DFT results

[r2SCAN on r2SCAN+rVV10 geometries] pristine Ir(111), surface Ir atom (bonded to 9 Ir, and to C of the adsorbate; 0.1 Å above the adsorbate-free surface's top heavy atom; one of 2 alike) beside reacted CH2 (split into CH (on Ir) and H (on Ir)), 0.98 nm⁻² coverage (remark: other products may be lower): ground-state q_Bader(Ir) = 0.06 e, QTAIM charge of Ir in the presence of the core hole, including the hole's charge = -0.11 e